Simulation summary

crystal	symmetry	system	method	remark	substitution energy [eV]
Mg4GeSnO8	P3m1	Ag substituting for Mg (site 2 of 2), 1 in 8	PBEsol+D3(BJ)	doubtful: it includes the strain energy of another functional's geometry	6.49
KLaTa₂O₆	Cmmm	N_{O} (site 1 of 3), 1 in 18	DFT (PBE)	doubtful: it includes the strain energy of another functional's geometry	2.06